Computed values

We ran PBE on MnCoNi2 (F-43m) and found that its volume is 11.5 A^3/atom.
When L12 Pt3Al (at the lattice parameters of Pt3Ga) is calculated with MACE-MPA-0 (machine-learned potential), the isotropic aggregate VP is 4.391 km/s, the polycrystalline shear wave velocity is 2.196 km/s and the Debye temperature from elastic constants is 295.2 K.